Simulation summary

* clean Ge(100)-p(2×2) surface with asymmetric dimers, N atom (in C2H6N; bonded to 2 C, and to Ge of the surface) of reacted Ta(NMe2)5 (split into C8H24N4Ta (on Ge) and C2H6N (on Ge)), surface concentration Γ = 0.78 nm⁻²: r2SCAN+rVV10 (remark: other products may be lower) N-C bond distance 1.45 angstrom, adsorbate–surface N–Ge bond length 1.89 angstrom, height z (z = 0 at the top heavy atom of the adsorbate-free surface) 1.4 angstrom
* 4H-SiC in P63mc, S on C's site next to interstitial N, 4H polytype, charge +1, C1 symmetry: RPBE at r2SCAN's lattice d(N–C) at the defect 1.428 angstrom
* bare Si(111), with adatoms and rest atoms (2×2), N atom (bonded to 2 C, and to Si of the surface) of intact adsorbed pyridine, coverage 0.65 per nm²: r2SCAN+rVV10 (remark: the real surface's full reconstruction is left out) N-C bond distance 1.41 angstrom, adsorbate–surface N–Si bond length 1.81 angstrom, height z (z = 0 at the top heavy atom of the adsorbate-free surface) 0.7 angstrom
* hydroxylated monoclinic ZrO2(001), with 7.5 bridging OH per nm², N atom (in C7H12HfNO; bonded to 2 C and Hf; accepting an H bond from O) of the adsorbed product of the step O-Hf(C5H5)(NMe2)2* + H2O → O-Hf(C5H5)(NMe2)(OH)* + HNMe2 (earlier: HfCp(NMe2)3 binds at O-H and loses NMe2 as HNMe2), coverage 0.93 per nm²: r2SCAN+rVV10 (remark: the product may have lower forms) N-C bond distance 1.45 angstrom, N-Hf bond distance 2.20 angstrom, H···acceptor distance of the hydrogen bond accepted from O 1.71 angstrom, height z (z = 0 at the top heavy atom of the adsorbate-free surface) 1.8 angstrom
* amorphous Al2O3 with 7.2 OH per nm², N atom (bonded to 2 C and Mo, and to Al of the surface) of intact adsorbed Mo(NtBu)2(NMe2)2, coverage 0.45 per nm²: r2SCAN+rVV10 (remark: one small patch, and a learned potential made the glass; the surface is metastable, as it has a lower form; at best metastable, as a reacted form is lower; a bond of the surface opens) N-C bond distance 1.49 angstrom, N-Mo bond distance 2.16 angstrom, adsorbate–surface N–Al bond length 2.03 angstrom, height z (z = 0 at the top heavy atom of the adsorbate-free surface) 0.3 angstrom
* fluorinated monoclinic HfO2(001), with 7.6 bridging F per nm², N atom (bonded to 2 C and Hf, and to Hf of the surface; one of 2 alike) of intact adsorbed HfCp(NMe2)3, coverage 0.95 per nm²: r2SCAN+rVV10 (remark: one of several forms of this termination; the surface is metastable, as it has a lower form) N-C bond distance 1.47 angstrom, N-Hf bond distance 2.41 angstrom, adsorbate–surface N–Hf bond length 2.23 angstrom, height z (z = 0 at the top heavy atom of the adsorbate-free surface) 1.2 angstrom
* bare, unpassivated (001) surface of the C54 polymorph of TiSi2, N atom (bonded to C and W) of intact adsorbed W(NtBu)2(NMe2)2, surface concentration Γ = 0.64 nm⁻²: r2SCAN+rVV10 (remark: the thin slab distorts; the surface is metastable, as it has a lower form; partly dissociated, with a bond stretched by over 18%; a bond of the surface opens) N-C bond distance 1.44 angstrom, N-W bond distance 1.78 angstrom, height z (z = 0 at the top heavy atom of the adsorbate-free surface) 3.1 angstrom
* bare, unpassivated (10-10) GaN, N atom (in C2H6N; bonded to 2 C, and to Ga of the surface) of reacted SiH(NMe2)3 (split into C4H13N2Si (on Ga and N) and C2H6N (on Ga)), surface concentration Γ = 1.01 nm⁻²: r2SCAN+rVV10 (remark: other products may be lower) N-C bond distance 1.45 angstrom, adsorbate–surface N–Ga bond length 1.88 angstrom, height z (z = 0 at the top heavy atom of the adsorbate-free surface) 1.9 angstrom